Computed values

formula  symmetry  theory  result  experiment
orthorhombic diantimony trioxide  Pnma  r²SCAN  density 5.25 g/cm³; energy above competing phases 14 meV/atom; cohesive energy 4.11 eV/atom  Sb2O3 (phase not stated): density 5.5 g/cm³ (specific gravity, commercial pigment or extender grade), cohesive energy 4.14 eV per atom (heats of formation)
monoclinic Nb2CoSi2  C2/m  r²SCAN  density 7.06 g/cm³; energy above competing phases 19 meV/atom; cohesive energy 6.05 eV/atom; states at Fermi level 0.30 per eV per atom  -
PrCu16Zn7AlGe7S32  Cm  B3LYP  density 4.07 g/cm³; energy above competing phases 32 meV/atom  -
hexagonal zirconium(III) chloride  P6_3/mcm  r²SCAN+D3  density 3.10 g/cm³; energy above competing phases 6 meV/atom  ZrCl3 (phase not stated): density 3.05 g/cm³
hexagonal CsAu5  P6/mmm  r²SCAN  density 13.31 g/cm³; energy above competing phases 9 meV/atom; cohesive energy 3.14 eV/atom; states at Fermi level 0.23 per eV per atom  -
orthorhombic dititanium monoxide  Cmcm  r²SCAN  density 5.02 g/cm³; cohesive energy 5.85 eV/atom; states at Fermi level 0.636 per eV per atom  Ti2O (hexagonal, P-3m1): density 5 g/cm³ (X-ray density)
Hf6N2Po  C2221  r²SCAN  density 13.40 g/cm³; energy above competing phases 92 meV/atom; cohesive energy 6.49 eV/atom; states at Fermi level 0.38 per eV per atom  -
monoclinic Cu5Al5GeO12  Pm  r²SCAN+U+rVV10  density 5.18 g/cm³; energy above competing phases 31 meV/atom  -
orthorhombic NaCd3O4  Cmmm  r²SCAN  density 6.92 g/cm³; energy above competing phases 47 meV/atom; cohesive energy 3.15 eV/atom; states at Fermi level 0.51 per eV per atom  -
rhombohedral CaPTe3  R-3  r²SCAN+rVV10  density 4.55 g/cm³; cohesive energy 3.33 eV/atom  -
orthorhombic ordered CoGe0.3Si0.7  Pmc2_1  r²SCAN  density 6.98 g/cm³; energy above competing phases 45 meV/atom; cohesive energy 4.90 eV/atom; states at Fermi level 0.03 per eV per atom  -
tetragonal TlAg7CuMg16Ga7S32  P-42m  r²SCANh  density 3.44 g/cm³  -